Computed values

Calculations on the etch step (*Ge)2(*SiF)GeF + F(g) → (*Ge)2GeF2 + *SiF• (F• breaking the Ge-Si dimer bond, from the Ge side) on Si0.5Ge0.5(100) 2×1 with a single F bonded to each dimer atom (1.22 nm² cell) with r²SCAN+rVV10 (remark: this method missed its lab check on barriers; a barrierless path may exist; its electronic state is in doubt; one random arrangement of the alloy; semilocal DFT tends to lower or remove radicals' barriers) yield an activation energy from the initial state of 0.29 eV, a transition-state energy relative to the separated reactants of -2.83 eV and an activation energy of the reverse reaction of 0.44 eV.

With r²SCAN+rVV10, we obtain for the reaction TiCl4 → TiCl3* + Cl* (dissociative adsorption) on O(2×1)/Mo(110) (θ = 0.50 ML, threefold hollow) (1.12 nm² cell) (remark: this method missed its lab check on barriers; a higher saddle may lie on the way; the saddle covers only a later part of the step) an activation energy from the start of the reaction path of 0.02 eV, a transition-state energy relative to the separated reactants of -2.09 eV and an activation energy of the reverse reaction of 0.44 eV.

Calculations on the reaction H(g) + H* → H2(g) (abstraction by a radical) at a surface C atom at a step's edge on hydrogen-covered (0001) face of 4H-SiC with bilayer-high surface steps (2.62 nm² cell) with ωB97M-V//r²SCAN+rVV10 with a CCSD(T) cluster correction (remark: r2SCAN+rVV10 missed its lab check on barriers) yield an activation barrier from the adsorbed state of 0.40 eV, a transition-state energy relative to the separated reactants of 0.41 eV, a backward barrier from the adsorbed products of 0.54 eV and an energetic span δE, max(Ej − Ei) with state j after state i, desorption included of 0.41 eV.

Calculations on the reaction O-H* + SiMe3(NMe2) → O-SiMe3* + HNMe2 (first ligand exchange) on Si(100) (2×1) dimer surface, one OH and one H per dimer, OH on the same-side atom of successive dimers (1.18 nm² cell) with RPBE//r²SCAN+rVV10 (remark: r2SCAN+rVV10 missed its lab check on barriers) yield an activation barrier from the adsorbed state of 0.87 eV, a transition-state energy relative to the separated reactants of 0.92 eV, a backward barrier from the adsorbed products of 1.34 eV and an energetic span δE, max(Ej − Ei) with state j after state i, desorption included of 0.92 eV.

With rev-vdW-DF2//r²SCAN+rVV10, we obtain for the etch step (*CH2)SiF2(CH3) + HCl(g) → *CH3 + SiClF2(CH3)(g) (HCl breaking the last Si-C back bond) on α-cristobalite SiO2(101) with 4.9 single silanols per nm² (1.63 nm² cell) (remark: r2SCAN+rVV10 missed its lab check on barriers) an energy barrier from the adsorbed reactants to the transition state of 1.74 eV, a transition-state energy relative to the separated reactants of 1.30 eV and a backward barrier from the surface-bound products of 2.28 eV.

With r²SCAN+rVV10, we obtain for the reaction SiHCl3(g) → SiHCl2* + Cl* (dissociative adsorption; SiHCl2 goes to the Si atom and Cl to the Ga atom) at the two atoms of one dimer (bare Si and bare Ga) on otherwise H-covered Si(001)-2×1 (2.36 nm² cell) (remark: this method missed its lab check on barriers) an activation barrier from the adsorbed state of 0.50 eV, a transition-state energy relative to the separated reactants of 0.06 eV, an activation energy of the reverse reaction of 1.44 eV and an overall kinetic barrier (largest cumulative energy climb between any state and a later one) of 0.50 eV.

Calculations on the etch step *ZnBr + HBr(g) → *ZnBr-Br + H (on 1 O) (HBr splitting its H-Br bond; once the site has reacted with 1 HBr) on bare amorphous InGaZnO4 (at a site with one Zn that starts bonded to O at 1.95, O at 2.03, O at 2.04 and Br at 2.41 Å, 1.16 nm² cell) with r²SCAN+rVV10 (remark: not checked against measurements; a barrierless path may exist; one patch of a glass that a learned potential made) yield an energy barrier from the adsorbed reactants to the transition state of 0.04 eV, a transition-state energy relative to the separated reactants of -0.30 eV, a reverse barrier height of 0.60 eV and an Ea,overall (largest value of later-state energy minus earlier-state energy) of 0.04 eV.

With r²SCAN+rVV10, we obtain for the reaction Si(nBu)(OH)3 → C4H11O3Si* + H* (by O-H scission; Si(nBu)(OH)3 = butyltrihydroxysilane) on amorphous HfO2 with 6.7 OH per nm² (1.19 nm² cell) (remark: this method missed its lab check on barriers; one patch of a glass that a learned potential made; other bonds change too) an Ea from the adsorbed state of 0.25 eV and a transition-state energy relative to the separated reactants of -1.71 eV.